Simulation summary

Si(111) surface with all other sites capped by H, band of the Si-H stretch of SiH bonded to three Si (2 modes per cell) beside the reacting site before the step SiHCl3(g) → SiHCl2* + Cl* (at two neighbouring top atoms (bare Si and bare Si)), 1.2 nm² supercell; r2SCAN+rVV10; harmonic wavenumber (intensity-weighted mean) 2148 cm-1; anharmonic wavenumber (Morse estimate) 2069 cm-1; harmonic wavenumber with D in place of H 1545 cm-1
amorphous indium gallium zinc oxide with an atomic ratio of In:Ga:Zn = 1:4:1, In atom (bonded to 5 O; 3.93 Å from the defect) at an O vacancy (charge 0; the missing O was bonded to 3 Ga; nearest metals Ga at 1.5 Å, Ga at 1.7 Å, Ga at 2.5 Å, Ga at 3.3 Å and Ga at 3.5 Å); DFT (r2SCAN) (remark: not checked against measurements; a learned potential made the glass; with the core hole its sign may differ); initial-state In 1s binding-energy shift (relative to its element's mean in the defect-free film) -0.12 eV; initial-state In 1s binding-energy shift (relative to the same atom without the defect) 0.02 eV
gaseous SbCl3(NHMe2), name: trichloro(dimethylamine)antimony; binary-encounter-Bethe (BEB) theory on Hartree-Fock orbitals with an ωB97M-V threshold (remark: not checked against measurements); total electron-impact ionization cross section at 10 eV 0.128 Å²; total electron-impact ionization cross section at 12 eV 0.582 Å²; total electron-impact ionization cross section at 15 eV 2.83 Å²; total electron-impact ionization cross section at 20 eV 7.69 Å²; total electron-impact ionization cross section at 30 eV 14.5 Å²; total electron-impact ionization cross section at 50 eV 20.1 Å²
monoclinic zirconia (space group P21/c), C interstitial, overall spin moment 0 μB when the defect charge is +4, 1 μB when it is +3, metastable arrangement when it is +4; HISS (remark: one charge is never the lowest (negative U); this method missed its lab check); transition level above valence band (+4/+3) 3.30 eV; transition level below conduction band (+4/+3) 2.84 eV
N2H4 adsorbed on aminated monoclinic HfO2(001), with 3.8 bridging NH2 and 3.8 bridging OH per nm², coverage 0.95 per nm², intact; r2SCAN+rVV10 (remark: the surface is metastable, as it has a lower form); shortest bond from adsorbate N to surface Hf 2.44 Å; shortest hydrogen bond (N-H···O, from the adsorbate's H to the acceptor) 2.06 Å; largest change in N-H bond length on adsorption 0.006 Å; largest change in N-N bond length on adsorption 0.001 Å
wurtzite AlN doped with 8.33% Y on the cation sites, (0001) film, 0% biaxial strain, Al44Y4N48 SQS cell, homogeneous polarization switching via the h-BN-like structure; r2SCAN+rVV10 (remark: this method missed its lab check; real films switch at far lower fields); intrinsic coercive field from the path's steepest slope (forward) 34.9 MV/cm; intrinsic coercive field from the path's steepest slope (backward) 34.8 MV/cm
an O vacancy near the interface of GeO2 on Ge(001) (model 2), 1.5 Å into the Ge from interface 1, total charge 0, reaction: Ge-Ge + H2O → Ge-OH + H-Ge; r2SCAN + transition-state theory with a kT/h prefactor (remark: one path at one site in one model; the products have a lower arrangement; not checked against measurements); log10 of the zero-point-corrected reverse rate per second (at 125 °C) 5.8; log10 of the zero-point-corrected reverse rate per second (at 400 °C) 8.9
acetylacetone (enol) adsorbed on bare Ru(10-10), adsorbed as the whole molecule, 1.09 per square nanometre; r2SCAN+rVV10; net Bader charge on the adsorbate -0.73 e; work function change on adsorption -0.87 eV
SiO2(101) surface in the α-cristobalite phase with a silanol number of 4.9 OH/nm² (single silanols), etch step (*O)3SiF + HCl(g) + NH3(g) → (*O)2SiClF + *OH + NH3(g) (HCl breaking the Si-O back bond, with NH3 as the proton's relay), 1.63 nm² supercell; r2SCAN+rVV10 (remark: this method missed its lab check on barriers; a higher saddle may lie on the way; the product is barely a minimum; the saddle covers only a later part of the step; the saddle covers only part of the step); reverse barrier (from the adsorbed products) 0.02 eV
Si vacancy near the relaxed Si0.5Ge0.5(001)/SiO2 interface, 8.9 Å into Si0.5Ge0.5 from interface 2, site bonded to 2 Ge + 2 Si, EF at the Si0.5Ge0.5 VBM, against Si; HISS (remark: one site in one model; not checked against measurements); formation energy (charge +1) 4.16 eV; formation energy (charge 0) 4.21 eV; formation energy (charge -2) 5.68 eV; formation energy (charge -4) 8.61 eV
amorphous indium gallium zinc oxide with an atomic ratio of In:Ga:Zn = 2:1:1, In atom (bonded to 5 O; 2.15 Å from the defect) at an O vacancy with one H 3.7 Å away (charge -1; as H on metal; the missing O was bonded to 1 In, 1 Ga and 1 Zn; the metals nearest to the vacant site are In at 2.2 Å, In at 2.6 Å, Ga at 3.3 Å, Zn at 3.6 Å and Ga at 3.8 Å); DFT (r2SCAN) (remark: such values missed their lab check, which had only other elements; a learned potential made the glass; it may ionize in a larger cell; metals trap two of the electrons, and in HSE06 such forms are almost never as stable as charge +1; includes a lasting rearrangement of the glass); quadrupole coupling C_Q of ¹¹⁵In 306 MHz; field-gradient asymmetry η 0.68
SiO2 on biaxially strained Si0.75Ge0.25(110) (in-plane lattice constant of Si), Si dangling bond (backed by three Si, a centre of the Pb family) near the interface, 0.7 Å into the Si0.75Ge0.25 from interface 2, total charge 0, reaction: Si• + H2O → Si-OH + H; hybrid DFT (HSE06) (remark: one path at one site in one model; the bonds that change differ from those named; the released atom ends up bonded, not free; not checked against measurements); energy of the transition state relative to the neutral dangling bond alone and H2O in the gas 1.30 eV
additional N atom in a-Ta4N, in one cell, at the highest saddle of the easiest endless path, with nearby atoms Ta 1.96, Ta 2.00, Ta 2.20, Ta 2.26, Ta 2.31 Å away; DFT (r2SCAN) (remark: a learned potential made the glass; no mode is imaginary here, as the unstable one also moves the host); vibrational frequency of N in the fixed host (lowest of three modes) 271 cm⁻¹; vibrational frequency of N in the fixed host (middle of three modes) 380 cm⁻¹; vibrational frequency of N in the fixed host (highest of three modes) 787 cm⁻¹
amorphous In-Ga-Zn oxide (In:Ga:Zn = 3:2:1), O atom (bonded to 3 In and 1 Ga; 2.52 Å from the defect) at interstitial H (charge -1; as H on metal; nearest metals Ga at 1.7 Å, In at 2.1 Å, In at 2.1 Å, In at 2.9 Å and Ga at 3.2 Å); DFT (r2SCAN) (remark: not checked against measurements; a learned potential made the glass; usually not the lowest form at this charge; without the cell's charged background, about 0.2 eV higher per unit of positive charge; with the core hole its sign may differ); initial-state O 1s binding-energy shift (relative to its element's mean in the defect-free film) -0.03 eV; initial-state O 1s binding-energy shift (relative to the same atom without the defect) -0.23 eV
the gas-phase dissociative electron attachment e⁻ + MnCp(C2H4)(CO)2 → Mn(C2H4)(CO)2⁻ + Cp; r2SCAN-D4//ωB97X-D3(BJ) (remark: not checked against measurements; the double hybrid and the other functionals disagree); thermochemical threshold energy at 0 K 2.48 eV
the gas-phase oxidative addition MoI4 + CH3OH → MoH(CH3O)I4; transition-state theory with Eckart tunneling on PW6B95-D3(BJ)//ωB97X-D3(BJ) (remark: the same calculation in ωB97M-V missed its lab check on rates; spin-contaminated; needs a change of spin, so may be far slower; may be far slower at low pressure; a path in another spin may be far faster); log10 of the rate constant in cm³ molecule⁻¹ s⁻¹ (100 °C, singlet path, high-pressure limit) -38.9; log10 of the rate constant in cm³ molecule⁻¹ s⁻¹ (200 °C, singlet path, high-pressure limit) -33.5; log10 of the rate constant in cm³ molecule⁻¹ s⁻¹ (300 °C, singlet path, high-pressure limit) -30.0; log10 of the rate constant in cm³ molecule⁻¹ s⁻¹ (400 °C, singlet path, high-pressure limit) -27.5